First-principles data

When InAs (F-43m) with Sn on 6.25% of the In sites (1.1×10²¹ cm⁻³) (periodic array of neutral dopants, at the undoped r2SCAN+rVV10 lattice, no spin-orbit coupling) is calculated with TASK on r²SCAN geometries (remark: not checked against measurements), the retained spectral weight (unfolded band, Fermi surface) is 60 %, the proportion of the band's wavefunction weight on Sn sites at E = EF is 16 % and the projected weight of the undoped band on the atom to be replaced, at the Fermi surface is 3.2 %.
When the reaction C3H8(g) → CH(CH3)2* + H* (dissociative adsorption; CH(CH3)2 goes to the Ga atom and H to the N atom) at two bonded surface atoms (bare Ga and bare N) on clean GaN(10-10) (1.32 nm² cell) is calculated with transition-state theory on ωB97M-V//r²SCAN+rVV10 (remark: r2SCAN+rVV10 missed its lab check on barriers), the lg(r/s⁻¹) per free surface site, gas → TS, 1 Torr, 700 °C is -1.9, the lg(r/s⁻¹) per free surface site, gas → TS, 1 Torr, 900 °C is -1.1, the lg(r/s⁻¹) per free surface site, gas → TS, 1 Torr, 1100 °C is -0.6, the log10(k/s⁻¹) from the adsorbed state at 700 °C is 6.3, the log10(k/s⁻¹) from the adsorbed state at 900 °C is 7.4 and the log10(k/s⁻¹) from the adsorbed state at 1100 °C is 8.2.
We ran HSE06 + Boltzmann transport with a constant mean free path on RhSb in Pnma (r2SCAN structure, axes b < a < c) (remark: not checked against measurements) and found that its transverse orbital magnetoresistance ratio averaged over three axes for field times mean free path of 100 T nm is 1.4 %, its transverse orbital magnetoresistance ratio averaged over three axes for field times mean free path of 1000 T nm is 39 %, its longitudinal orbital MR ratio [ρ(B) − ρ(0)]/ρ(0) at Bℓ = 100 T nm, three-axis mean is 0.53 % and its longitudinal orbital MR ratio [ρ(B) − ρ(0)]/ρ(0) at Bℓ = 1000 T nm, three-axis mean is 10 %.
When the gas-phase reaction Al(OMe)3 + H2S → Al(OMe)2(SH) + MeOH is calculated with r²SCAN-D4//PBE0-D3(BJ) (remark: not checked against measurements), the heat of reaction at 298 K (ΔH, negative if exothermic) is 20.9 kJ mol⁻¹.
We ran transition-state theory on rev-vdW-DF2//r²SCAN+rVV10 on the reaction Ru(chd)(CO)3 → C9H7O3Ru* + H* (by C-H scission; Ru(chd)(CO)3 = tricarbonyl(1,3-cyclohexadiene)ruthenium) at a full inhibitor layer of bis(dimethylamino)dimethylsilane (bound by SiMe2(NMe2)2 → SiC6H17N2* + ½ H2; 1.9 per nm²) on clean Ru(0001) (1.57 nm² cell, gas at 10 Pa) (remark: not checked against measurements; an unconfirmed saddle; the inhibitors move aside, over an unknown barrier; with estimated vibrations) and found that its Ea(from adsorbed state, 250 °C) in the Arrhenius rate law is 0.98 eV, its log10 of the first-order rate constant for reaction of the adsorbed species, in s⁻¹, at 250 °C is 0.8 and its decadic logarithm of the reaction probability per incident molecule at 250 °C is -13.7.
In the lab, MoCl4 (phase not stated) shows a formation enthalpy of -114.8 kcal/mol, or -0.9956 eV/atom (298 K). We ran RPBE//rev-vdW-DF2 on MoCl4 in P-31m (remark: not checked against measurements; has imaginary modes; open d shells are described poorly without a U) and found that its formation energy is -0.71 eV/atom.
We ran harmonic transition-state theory on RPBE//rev-vdW-DF2 on the reaction Si3H8* + Cl* → SiH3SiH2SiH2* + HCl* on Si-terminated C54-TiSi2(111) precovered with 10.3 Cl per nm² (1.36 nm² cell) (remark: the surface itself rearranges; the layer rearranges into a lower form than its reference; an adsorbed state may be short-lived; the layer has a lower arrangement that the search missed; the barrier may be too high, as the path starts above the reactants' lowest state; may include a further rebuilding of the surface) and found that its log10 of the backward rate constant in site⁻¹ s⁻¹ at 300 °C and unit coverages is -9.1.
When the aqueous-phase ligand exchange [Al(C3H2O4)(H2O)4]⁺ + C3H2O4²⁻ → [Al(C3H2O4)2(H2O)2]⁻ + 2 H2O (ligand, in any protonation state: malonate) is calculated with PBE0-D3(BJ)/SMD//B3LYP-D4 with 12 explicit outer waters (remark: the same calculation in ωB97M-V/SMD missed its lab check; the method's mean absolute error on like measurements is 2.2 log units), the binding constant expressed as log10 K at 25 °C is 7.7.
When the Σ5 (310)[001] symmetric tilt grain boundary in diamond-cubic Si is calculated with HSE06 hybrid DFT (remark: not checked against measurements), the W_sep is 2.88 J/m^2.
When the gas-phase dissociative ionization e⁻ + MoCl2(OH) → MoCl(OH) + Cl⁺ + 2 e⁻ is calculated with CCSD(T)//ωB97X-D3(BJ) (remark: not checked against measurements), the minimum energy thermochemically required for the reaction at 0 K is 17.03 eV.
When a 5-layer stack of MoS2 in AbA CaC BcB CaC AcA stacking (sites lettered from the bottom, anions in capitals) is calculated with optB86b-vdW (remark: not checked against measurements), the lattice parameter fixed to that of the isolated monolayer is 3.161 angstrom, the interlayer binding energy per interface is 25.26 meV/Å^2, the Δφ (electrostatic potential in vacuum, above minus below) is 59.4 mV and the out-of-plane 2D polarization (positive upward) is 0.526 pC/m.
We ran harmonic transition-state theory on r²SCAN+rVV10//rev-vdW-DF2 on the splitting of surface-bound BCl into adsorbed boron and chlorine atoms on Co(0001) (remark: the same calculation in rev-vdW-DF2 missed its lab check on barriers) and found that its log10 kf(200 °C) in s⁻¹ is 2.4, its log10 kf(300 °C) in s⁻¹ is 4.1, its log10 kf(400 °C) in s⁻¹ is 5.3 and its log10 of the backward rate constant in site⁻¹ s⁻¹ at 300 °C and unit coverages is 6.3.
When CHF3 adsorbed on chlorinated rutile TiO2(110) with 2.6 terminal and 2.6 bridging Cl per nm² (coverage 0.87 per nm², intact) is calculated with r²SCAN+rVV10, the Q_Bader(adsorbate), net is -0.01 e and the change in vacuum level on adsorption is -0.22 eV.
When the gas-phase ion-pair formation e⁻ + Ta(NtBu)(OH) → Ta(OH)⁻ + NtBu⁺ (rearranged) + e⁻ is calculated with ωB97M-V//ωB97X-D3(BJ) (remark: not checked against measurements; spin-contaminated), the minimum energy thermochemically required for the reaction at 0 K is 11.52 eV.
We ran HSE06 ΔSCF on r²SCAN+rVV10 geometries on a C atom (in C6H18HfN3; bonded to 3 H and N; one of 6 alike) of the adsorbed product of the step O-H* + Hf(NMe2)4 → O-Hf(NMe2)3* + HNMe2 on hydroxylated m-HfO2(001) at a bridging OH coverage of 7.6 nm⁻² (coverage 0.95 per nm²) (remark: not checked against measurements; the product may have lower forms) and found that its C 1s XPS chemical shift vs. C bonded to 3 H and one N in gaseous tetrakis(dimethylamido)hafnium is -0.52 eV.
We ran CCSD(T)//PBE0-D3(BJ) on the gas-phase reaction InH2(SiH3) → InH(SiH3) + H (remark: not checked against measurements) and found that its reaction enthalpy for bond cleavage at 298 K is 294.0 kJ mol⁻¹.